RbReO$_4$ (#88) was studied in OFR2, where its calculated min. direct gap equals 4.322 eV.